Simulation summary

HSE predicts that cubic Nb₃Al₂C (space group P4₁32) (remark: doubtful: it includes the strain energy of another functional's geometry) has a formation energy from the elements of -0.62 eV/atom.
r²SCAN predicts that CuAg2O (space group C2/m) has a formation energy from the elements of -0.16 eV/atom.
GGA-PBEsol predicts that hexagonal SrAu₂In (space group P6₃/mmc) has a formation energy from the elements of -0.57 eV/atom.
MACE-MPA-0 (machine-learned potential) gives monoclinic Y₂Co₂In (space group C2/c) a formation energy from the elements of -0.30 eV/atom.
r²SCAN gives stannite-type Cu₂HgGeTe₄ a formation energy from the elements of -0.15 eV/atom.
HSE predicts that monoclinic Au₄Ag₃In₂ (space group C2/m) (remark: doubtful: it includes the strain energy of another functional's geometry) has a formation energy from the elements of -0.14 eV/atom.
r²SCAN+SOC gives tetragonal BaSr₂In₃ (space group P4/mmm) a formation energy from the elements of -0.54 eV/atom.
WC gives rhombohedral Sc₅Ti₃N₈ (space group R3̄m) (remark: doubtful: it includes the strain energy of another functional's geometry) a formation energy from the elements of -2.02 eV/atom.